{"formula": "Rb2AcBiSe4", "sg": "P2/m", "xc": "DFT-HSE06", "calculated least direct gap [eV]": 2.52, "calculated band gap with spin-orbit coupling [eV]": 1.86, "calculated least direct gap with spin-orbit coupling [eV]": 2.03}
{"formula": "Ca5 Mn8 O23 Sr3", "sg": "Pm", "xc": "r2SCAN+U", "net moment [μB per atom]": 0.34}
{"formula": "ZrFe4Sb", "sg": "F-43m", "xc": "DFT-r2SCAN", "mean Bader charge (Zr) [e]": 1.42, "mean Bader charge (Fe) [e]": -0.23, "mean Bader charge (Sb) [e]": -0.51}
{"formula": "Ba2Mn(PO4)2", "sg": "P21/c", "xc": "DFT-HSE06", "calculated least direct gap [eV]": 5.30}
{"formula": "Ca6 Ir1 Te2", "sg": "P6̄2m", "xc": "r2SCAN+rVV10", "absorption of a small sphere in water (400 to 700 nm) [μm²/μm³]": 23, "absorption of a small sphere in water (700 to 1350 nm) [μm²/μm³]": 8.9}
{"formula": "Cs5 F3 H2", "sg": "C2/m", "xc": "r2SCAN+rVV10", "mean Bader basin volume (Cs) [Å³]": 38.0, "mean Bader basin volume (H) [Å³]": 21.8, "mean Bader basin volume (F) [Å³]": 18.2}
{"formula": "Mg15 Mn1", "sg": "P6̄m2", "xc": "DFT-r2SCAN", "mean Bader basin volume (Mg) [Å³]": 17.3, "mean Bader basin volume (Mn) [Å³]": 64.0}
{"formula": "Sc2Hf2Zr5", "sg": "C2/m", "xc": "DFT-r2SCAN", "energy of formation [eV per atom]": 0.07}